Calculated properties

CuNiBr3Cl (Pc) by r²SCAN+U+rVV10 => crystallographic density D_x 4.77 g cm⁻³, energy relative to the most stable decomposition products 37 meV/atom
LiLaIr2H6 (Fm-3m) by r2SCAN meta-GGA => calculated energy gap 0.00 eV